Ti6In2Al2N3 (0001) surface (R-3m, #166) / r²SCAN / WF: 3.9 eV
Li2Be8C3N2 (R-3m) / r²SCAN / ρ: 2.42 g/cm3 / E_hull (compound itself excluded from the hull): 16 meV per atom / cohesion energy: 4.95 eV/atom
La3CuSiS7 (10-12) surface (P63, #173) / r²SCAN / γ_surf: 0.7 J/m2
Ca9Zn(AsO4)6(O2) (P1, #1) / derived from HSE06, and from the study of self-trapping (r2SCAN+rVV10, with the carrier's self-interaction removed), with any spin-orbit correction / calculated band gap (including any spin-orbit correction) minus the self-trapped hole level depth: 1.21 eV
Ba7In4HfTa4O24 (R3m) / r²SCAN / ΔEf: -3.0 eV/atom
Ti9Si12Se2S (Imm2, #44) / r²SCAN / ρ: 4.43 g/cm3 / E_hull (compound itself excluded from the hull): 26 meV per atom / cohesion energy: 5.18 eV/atom / density of states at the Fermi energy: 0.30 per eV per atom
KGe30MoTe8Se24 (Cm, #8) / r2SCAN+rVV10 / ρ: 5.52 g/cm3 / E_hull (compound itself excluded from the hull): 94 meV per atom / cohesion energy: 3.50 eV/atom
SrLa4NiS4 (010) surface (Cmcm, #63), slab: large / RPBE / ΔE_O (RPBE): 0.56 eV
Ba3CoO5 (I4/mcm, #140) / r2SCAN+U / calculated energy band gap: 1.0 eV
CuMnP2S6 (C2, #5) / r2SCAN+rVV10 / G: 18 GPa / Young modulus: 46 GPa
Ta2WSb (P4/nmm, #129) / r²SCAN / volume: 20 Å³/atom
LiMg4RhF12 (I41md) / r²SCAN / volume: 11 Å³/atom
ZnGaGeAs3 (C2221) / r²SCAN / high-frequency dielectric constant ε∞ (r2SCAN): 12.86
SrRh2As2 (116) surface (I4/mmm, #139) / r²SCAN / WF: 3.5 eV
B4 magnesium sulfide, neutral Mg vacancy (V_Mg), Mg-rich / r²SCAN / E_form: 6.8 eV
Hf7B10N2 (P-6m2, #187) / r²SCAN / ΔEf: -1.2 eV/atom
CoMn2Rh3O8 (R-3m) / r²SCAN / ΔEf: -1.3 eV/atom
La2AlGeO6 (C2/m) / r²SCAN / calculated energy band gap: 0.0 eV
SrNi7Al8 (R3m, #160), interstitial He (He_i) / r²SCAN (remark: in a cell of 48 atoms) / binding energy (BE) of one additional He atom: -0.53 eV / ΔV on adding one He atom: 0.9 Å^3
KMo4C14S8 (P3, #143) / r2SCAN+rVV10 / net magnetic moment μ: 0.0 μ_B/atom
Cd4Si2O7F2 (P21/c, #14) / HSE06 / calculated Eg^dir: 3.83 eV / calculated SOC-corrected band gap: 3.75 eV / ρ: 5.50 g/cm3 / E_hull (compound itself excluded from the hull): 10 meV per atom
Ti3Si2 (310) surface (P4/mbm, #127) / r²SCAN / γ_surf: 2.4 J/m2
Hf2(CN2)N2 (P-3m1) / r²SCAN / ρ: 8.22 g/cm3 / E_hull (compound itself excluded from the hull): -38 meV per atom / cohesion energy: 6.96 eV/atom
Zn3V5O15 (P-1, #2) / r2SCAN+U / ρ: 3.84 g/cm3 / E_hull (compound itself excluded from the hull): 41 meV per atom
YPd5Hg2 (001) surface (I4/mmm, #139) / LDA / WF: 4.4 eV
2H-molybdenum disulfide / HSE06 / calculated Eg^dir: 2.12 eV
Sc2Hf3 (100) surface (Cmcm, #63) / PBEsol / γ_surf: 1.2 J/m2
Zr7PtB8N2 (P-6m2, #187) / r²SCAN / G: 161 GPa / Young modulus: 393 GPa
pyrochlore gadolinium ruthenate / HSE06 / calculated Eg^dir: 1.77 eV
Ti19V4O48 (C2/m, #12) / r2SCAN+U / G: 100 GPa / Young modulus: 257 GPa
Ca10V6O25 (0001) surface (P-6, #174) / r2SCAN+U / γ_surf: 0.8 J/m2
Li7TaO6 (R3, #146) / r²SCAN / ρ: 4.21 g/cm3 / E_hull (compound itself excluded from the hull): 36 meV per atom / cohesion energy: 4.94 eV/atom